Computed values

At the DFT-r2SCAN level, monoclinic As<sub>2</sub>Se in C2/m shows a transmittance of daylight through a film 10 nm thick of 11 %, a plasmonic quality −ε1/ε2 at 633 nm of 0.00, a reflectance at 633 nm of 58 % and a contrast of the reflectance between polarisations at 633 nm of 26 points.
At the DFT-r2SCAN level, hexagonal W<sub>2</sub>Be<sub>2</sub>C<sub>3</sub> in P6<sub>3</sub>/mmc shows a transmittance of daylight through a film 10 nm thick of 35 %, a plasmonic quality −ε1/ε2 at 633 nm of 0.00, a reflectance at 633 nm of 42 % and a contrast of the reflectance between polarisations at 633 nm of 6 points.
At the r2SCAN+rVV10 level, rhombohedral SnBi<sub>6</sub>Sb<sub>2</sub>Se in R3m shows a transmittance of daylight through a film 10 nm thick of 10 %, a plasmonic quality −ε1/ε2 at 633 nm of 0.20, a reflectance at 633 nm of 70 %, a contrast of the reflectance between polarisations at 633 nm of 9 points, a mean ε2 of the transitions between bands from 800 to 2500 nm of 54.9 and a mean absorption of a small sphere in water from 700 to 1350 nm of 2.1 μm² per μm³.
At the r2SCAN+rVV10 level, orthorhombic ruthenium(IV) oxide in Pbcn shows a transmittance of daylight through a film 10 nm thick of 59 %, a plasmonic quality −ε1/ε2 at 1550 nm of 0.00, a reflectance at 1550 nm of 62 % and a contrast of the reflectance between polarisations at 1550 nm of 6 points.
According to r2SCAN+rVV10, K2In2BiSb in Cm has a transmittance of daylight through a film 10 nm thick of 30 %, a plasmonic quality −ε1/ε2 at 1550 nm of 0.00, a reflectance at 1550 nm of 36 % and a contrast of the reflectance between polarisations at 1550 nm of 6 points.
According to r2SCAN+rVV10, orthorhombic TiTe<sub>5</sub> in Cmcm has a transmittance of daylight through a film 10 nm thick of 33 %, a plasmonic quality −ε1/ε2 at 633 nm of 0.00, a reflectance at 633 nm of 43 % and a contrast of the reflectance between polarisations at 633 nm of 18 points.